First-principles data

Compound & Symmetry & Functional & Result \\
\hline
YAgIn & P$\bar{6}$2m, no. 189 & r2SCAN & Bader volume averaged over Y sites 16.9 Å^3; Bader volume averaged over Ag sites 26.2 Å^3; Bader volume averaged over In sites 26.3 Å^3 \\
VPd$_{14}$Sn & P4/mmm, no. 123 & r2SCAN & V-projected spin moment magnitude from a calculation with spin-orbit coupling 1.67 Bohr magnetons; total spin magnetic moment with spin-orbit coupling 1.23 μB per formula unit \\
Sr$_{2}$Zn$_{3}$Al$_{4}$Ge & P$\bar{4}$m2, no. 115 & r2SCAN & closest Zn–Al contact distance 2.56 Å; closest Al–Ge contact distance 2.61 Å; closest Sr–Al contact distance 3.32 Å \\
PdGeF$_{6}$ & R$\bar{3}$, no. 148 & r2SCAN & n(Pd 4d) per atom summed over filled states 8.2; centroid of the occupied Pd 4d PDOS (E$_{VBM}$ = 0) -1.15 eV; n(Ge 4s) per atom summed over filled states 0.5; centroid of the occupied Ge 4s PDOS (E$_{VBM}$ = 0) -8.36 eV; n(Ge 4p) per atom summed over filled states 0.7; centroid of the occupied Ge 4p PDOS (E$_{VBM}$ = 0) -5.54 eV \\
YAgAu & P4/nmm & r2SCAN & interband contribution to ε$_{2}$ at 0.5 eV 29; interband contribution to ε$_{2}$ at 0.75 eV 11; interband contribution to ε$_{2}$ at 1 eV 9.8; interband contribution to ε$_{2}$ at 1.25 eV 14; interband contribution to ε$_{2}$ at 1.5 eV 23; interband contribution to ε$_{2}$ at 2 eV 17 \\
K$_{2}$ZrBr$_{4}$Cl$_{2}$ & C2/m, no. 12 & r2SCAN+rVV10 & b-axis hole effective mass 0.77 mₑ; m$_{h}$* (∥ c) 1.3 mₑ; hole effective mass along a* 41 mₑ \\
WFeRhIr & I$\bar{4}$m2, no. 119 & r2SCAN & N(E$_{F}$) with SOC 0.51 per eV per atom; E$_{coh}$ with spin-orbit coupling 6.18 eV/atom \\
Cs$_{5}$Au$_{2}$OI & Immm, no. 71 & r2SCAN+rVV10 & closest Cs–O contact distance 2.84 Å; closest Cs–Au contact distance 3.49 Å; closest Cs–I contact distance 4.06 Å \\
LaAuGa$_{2}$Al & Imm2, no. 44 & r2SCAN & n(Ga 4s) per atom summed over filled states 1.1; E$_{F}$-referenced center of mass of the occupied Ga 4s partial DOS -6.70 eV; n(Ga 4p) per atom summed over filled states 2.2; E$_{F}$-referenced center of mass of the occupied Ga 4p partial DOS -3.22 eV; n(Al 3p) per atom summed over filled states 2.1; E$_{F}$-referenced center of mass of the occupied Al 3p partial DOS -3.48 eV \\
Ag2PbRuCl8 & P-1 & r2SCAN+rVV10 shifted to the HSE06 gap & theoretical optical absorption onset relative to E$_{g}$ 0.00 eV; lowest photon energy with direct absorption coefficient α$_{dir}$ ≥ 10 μm⁻¹ 0.94 eV; absorption coefficient at 589 nm from direct transitions 11 per μm; ideal solar cell efficiency for a 0.5 μm thick absorber with direct absorption only 29.6 % \\
CaAg2Zn4 & I4/mmm & r2SCAN & interband contribution to ε$_{2}$ at 3 eV 16; interband contribution to ε$_{2}$ at 5 eV 3.4 \\
CH$_{5}$N$_{5}$O$_{6}$PbS & P$\bar{1}$, no. 2 & r2SCAN+rVV10 & average Bader charge of Pb 1.38 e; average Bader charge of C 1.01 e; average Bader charge of N -0.24 e; average Bader charge of H 0.48 e; average Bader charge of S -0.12 e; average Bader charge of O -0.58 e \\